## CaZnSi2O6 clinopyroxene, indium-for-silicon substitution (In_{Si}), 1/8 substitution
DFT-r2SCAN results
net spin magnetization integrated over the cell: 1 μ_B
maximum spin magnetic moment on a single atom: 0.470 μ_B

## triclinic Y4Zr3O12 (P-1), tantalum-for-zirconium substitution (Ta_{Zr}) (site 2 of 2), 1/6 substitution
DFT-r2SCAN results
net spin magnetization integrated over the cell: 1 μ_B
maximum spin magnetic moment on a single atom: 0.369 μ_B

## orthorhombic MgSiN2 (Pna21), vanadium-for-silicon substitution, 1/8 substitution
DFT (LDA) results
net spin magnetization integrated over the cell: 1 μ_B
maximum spin magnetic moment on a single atom: 0.885 μ_B

## ZnAl2O4 spinel (Fd-3m), selenium-for-aluminum substitution (Se_{Al}), 1/16 substitution
MN15-L results
net spin magnetization integrated over the cell: 1 μ_B
maximum spin magnetic moment on a single atom: 0.509 μ_B

## tetragonal Sr2Ru2O7 (I41/amd), nitrogen-for-oxygen substitution (N_{O}) (next to 4 Sr), 1/28 substitution
DFT-PBEsol results
remark: doubtful
net spin magnetization integrated over the cell: 2.355 μ_B

## monoclinic BaSF (C2/m), cesium-for-barium substitution (Cs_{Ba}), 1/8 substitution
DFT-PBEsol results
net spin magnetization integrated over the cell: 1 μ_B
maximum spin magnetic moment on a single atom: 0.097 μ_B

## Y3NO3 (R-3m), C substituting for N, 1 in 4
vdW-DF-cx results
net spin magnetization integrated over the cell: 1 μ_B
maximum spin magnetic moment on a single atom: 0.688 μ_B

## cubic Cs2TlRhCl6 (Fm-3m), tellurium-for-chlorine substitution (Te_{Cl}), 1/24 substitution
DFT (LDA) results
net spin magnetization integrated over the cell: 1 μ_B
maximum spin magnetic moment on a single atom: 0.329 μ_B

## rhombohedral Ni5Sn (R32), neutral vacancy on the nickel sublattice (V_{Ni}) (next to 10 Ni and 2 Sn), 24-atom supercell
DFT-r2SCAN results
remark: doubtful
net spin magnetization integrated over the cell: 7.095 μ_B

## monoclinic TaIrO4 (C2/m), neutral vacancy on the tantalum sublattice (V_{Ta}), 48-atom supercell
DFT-r2SCAN results
net spin magnetization integrated over the cell: 3 μ_B
maximum spin magnetic moment on a single atom: 0.876 μ_B

## triclinic In7GaSe4S4 (P1), neutral vacancy on the indium sublattice (V_{In}) (site 2 of 7), 32-atom supercell
HSE06+D3(BJ) results
remark: doubtful
net spin magnetization integrated over the cell: 0.999 μ_B

## rhombohedral Cr2TaNbC4 (R-3m), tungsten-for-niobium substitution (W_{Nb}), 1/4 substitution
DFT-r2SCAN results
remark: doubtful: the cells may differ in a second way, such as a distortion that only some of them made, so their differences needn't come from the stated change
net spin magnetization integrated over the cell: 16.95 μ_B

## rhombohedral Ga4Al3P3As4 (R3m), neutral phosphorus self-interstitial (P_{i}), 42-atom supercell
DFT-r2SCAN results
remark: doubtful
net spin magnetization integrated over the cell: 0.333 μ_B
maximum spin magnetic moment on a single atom: 0.048 μ_B

## rhombohedral InMn2GaO6 (R3), germanium-for-gallium substitution (Ge_{Ga}), 1/4 substitution
DFT-r2SCAN results
net spin magnetization integrated over the cell: 33 μ_B
maximum spin magnetic moment on a single atom: 4.146 μ_B

## rhombohedral BiFeO3, gold-for-iron substitution (Au_{Fe}), 1/8 substitution
r2SCAN+rVV10 results
net spin magnetization integrated over the cell: 3 μ_B
maximum spin magnetic moment on a single atom: 3.877 μ_B

## ZrVO4F (C2/m), Hf substituting for V, 1 in 4
v2-sregTM results
net spin magnetization integrated over the cell: 1.006 μ_B
maximum spin magnetic moment on a single atom: 0.363 μ_B

## cubic BaSiF6 (Fm-3m), neutral vacancy on the barium sublattice (V_{Ba}), 32-atom supercell
r2SCAN+D3(BJ) results
net spin magnetization integrated over the cell: 2 μ_B
maximum spin magnetic moment on a single atom: 0.197 μ_B

## CaFeO2Cl (C2/m), neutral Ca-on-Fe antisite, 30-atom cell
DFT-r2SCAN results
remark: not the ground state
net spin magnetization integrated over the cell: 24 μ_B
maximum spin magnetic moment on a single atom: 3.923 μ_B

## orthorhombic CaCu3O4 (Cmmm), antimony-for-calcium substitution (Sb_{Ca}), 1/4 substitution
DFT-r2SCAN results
remark: doubtful: the moment doesn't fit the electron count, so bands are partly filled on this k-mesh
net spin magnetization integrated over the cell: 3.737 μ_B
maximum spin magnetic moment on a single atom: 0.545 μ_B

## zinc-blende GaP, selenium-for-gallium substitution (Se_{Ga}), x_Se = 6.25%
DFT-r2SCAN results
net spin magnetization integrated over the cell: 1 μ_B
maximum spin magnetic moment on a single atom: 0.311 μ_B

## triclinic BaRh2F12 (P-1), chlorine-for-fluorine substitution (Cl_{F}) (site 2 of 6), 1/24 substitution
rVV10 results
net spin magnetization integrated over the cell: 8 μ_B
maximum spin magnetic moment on a single atom: 0.980 μ_B

## tetragonal Cd2HgZnS4 (P-4m2), phosphorus-for-sulfur substitution (P_{S}) (next to 2 Cd and 2 Hg), 1/16 substitution
DFT-r2SCAN results
remark: doubtful
net spin magnetization integrated over the cell: 0.334 μ_B
maximum spin magnetic moment on a single atom: 0.075 μ_B

## ZnMoO4, lithium-for-zinc substitution (Li_{Zn}) in a sheet, 1/6 substitution
DFT-PBEsol results
remark: doubtful: the moment doesn't fit the electron count, so bands are partly filled on this k-mesh
net spin magnetization integrated over the cell: 0.873 μ_B
maximum spin magnetic moment on a single atom: 0.064 μ_B

## orthorhombic SiO2 (Ibam), bismuth-for-silicon substitution (Bi_{Si}) (site 1 of 2), 1/12 substitution
r2SCAN+D3(BJ)-ATM results
net spin magnetization integrated over the cell: 1 μ_B
maximum spin magnetic moment on a single atom: 0.257 μ_B

## orthorhombic SrNi2ZnF8 (Cmmm), oxygen-for-fluorine substitution (O_{F}) (next to 2 Ni and 1 Zn), 1/32 substitution
r2SCAN+rVV10 results
net spin magnetization integrated over the cell: 17 μ_B
maximum spin magnetic moment on a single atom: 1.844 μ_B

## SrCaPI (R3m), La substituting for Ca, 1 in 7
DD-RSH-CAM results
remark: doubtful
net spin magnetization integrated over the cell: 0.250 μ_B
maximum spin magnetic moment on a single atom: 0.035 μ_B

## cubic LuF3 (Pm-3m), sulfur-for-fluorine substitution (S_{F}), 1/24 substitution
DFT-PBEsol results
net spin magnetization integrated over the cell: 1 μ_B
maximum spin magnetic moment on a single atom: 0.713 μ_B

## tetragonal Li4NpO5 (I4/m), neutral vacancy on the oxygen sublattice (V_{O}) (next to 5 Li and 1 Np), 30-atom supercell
DFT-PBEsol results
net spin magnetization integrated over the cell: 5 μ_B

## rhombohedral Cm3CdO4 (R-3m), neutral Cm-for-cadmium substitution (Cm_{Cd}), 32-atom supercell
PBEsol+U results
net spin magnetization integrated over the cell: 7.169 μ_B
maximum spin magnetic moment on a single atom: 6.537 μ_B

## orthorhombic Fe6PdNi5 (Cmmm), neutral interstitial oxygen atom (O_{i}), 36-atom supercell
DFT-r2SCAN results
remark: doubtful
net spin magnetization integrated over the cell: 63.7 μ_B

## rhombohedral CuSbF6 (R-3), neutral antimony-on-copper antisite defect (Sb_{Cu}), 32-atom supercell
HSE03 results
net spin magnetization integrated over the cell: 3.016 μ_B
maximum spin magnetic moment on a single atom: 0.815 μ_B

## HgCoC4N4S4 (I-4), B substituting for C, 12.5% B
DFT-r2SCAN results
net spin magnetization integrated over the cell: 7 μ_B
maximum spin magnetic moment on a single atom: 2.657 μ_B